{"formula": "Mg2 O7 Zn5", "sg": "No. 160", "xc": "GGA-PBE", "formation energy per atom [eV atom⁻¹]": -1.8}
{"formula": "ordered Sn0.5Si0.5O2", "sg": "No. 186", "xc": "GGA-PBE", "remark": "doubtful: it includes the strain energy of another functional's geometry", "formation energy per atom [eV atom⁻¹]": -2.0}
{"formula": "ZnSnSeTe", "sg": "P-6m2", "xc": "r²SCAN+D3(BJ)", "formation energy per atom [eV atom⁻¹]": -0.2}
{"formula": "Ge2 S5 Sc2", "sg": "No. 164", "xc": "rev-vdW-DF2", "formation energy per atom [eV atom⁻¹]": -1.3}
{"formula": "C2 Nb1 Si1", "sg": "No. 160", "xc": "GGA-PBEsol", "formation energy per atom [eV atom⁻¹]": 0.1}
{"formula": "Hf1 O6 Sr1 Ti2", "sg": "No. 155", "xc": "r²SCAN", "remark": "doubtful", "formation energy per atom [eV atom⁻¹]": -3.2}
{"formula": "Ag1 Gd1 Pb1", "sg": "No. 194", "xc": "SevenNet-l3i5 (machine-learned potential)", "formation energy per atom [eV atom⁻¹]": -0.4}
{"formula": "Pb1 S1 Se1 Zn1", "sg": "No. 25", "xc": "GGA-PBE", "formation energy per atom [eV atom⁻¹]": -0.5}